trigonal Ca4Cu2Te3 (P-3m1) by DFT (PBEsol) → density 4.62 g/cc, formation energy with respect to competing phases 63 meV/atom, density of states at the Fermi level 0.13 per eV per atom
BaGaThTiN3 (Cmcm) by DFT (r2SCAN) → density 6.94 g/cc, formation energy with respect to competing phases 55 meV/atom, cohesive energy 5.69 eV/atom, density of states at the Fermi level 0.09 per eV per atom
ZrNb2O7 (C2/c) by DFT (r2SCAN) → density 5.21 g/cc, formation energy with respect to competing phases 18 meV/atom, cohesive energy 6.97 eV/atom
orthorhombic W2NiRu (Pmmn) by DFT (r2SCAN) → density 15.77 g/cc, formation energy with respect to competing phases 85 meV/atom, cohesive energy 6.68 eV/atom, density of states at the Fermi level 0.65 per eV per atom
V24Si24SbAs22Te (P4mm) by DFT (r2SCAN) → density 6.06 g/cc, formation energy with respect to competing phases 37 meV/atom, cohesive energy 4.48 eV/atom, density of states at the Fermi level 0.17 per eV per atom
monoclinic AgZnAlTe3 (Cm) by r2SCAN+rVV10 → density 5.46 g/cc, formation energy with respect to competing phases 17 meV/atom, cohesive energy 3.11 eV/atom
NbO(AsO4) (P21/c) by DFT (r2SCAN) → density 4.29 g/cc, cohesive energy 5.47 eV/atom
orthorhombic Hf4Si2As6H (Cmm2), spin polarization neglected by DFT (r2SCAN) → density 9.16 g/cc, cohesive energy 4.85 eV/atom, density of states at the Fermi level 0.323 per eV per atom
Al2CmN3 (Cmc21) by DFT (r2SCAN) → density 7.45 g/cc, formation energy with respect to competing phases 81 meV/atom, cohesive energy 5.75 eV/atom
moissanite-6H (carborundum) by DFT (r2SCAN) → density 3.22 g/cc, formation energy with respect to competing phases -54 meV/atom, cohesive energy 6.44 eV/atom [measured: density 3.2 g/cm³ (α (6H)), cohesive energy 6.34 eV per atom (6H)]
monoclinic In4AlN5 (P2_1) by DFT (r2SCAN) → density 6.43 g/cc, formation energy with respect to competing phases 14 meV/atom, cohesive energy 4.11 eV/atom
monoclinic Hg3Ga2S6 (P2_1), spin polarization neglected by DFT (r2SCAN) → density 5.92 g/cc, cohesive energy 2.73 eV/atom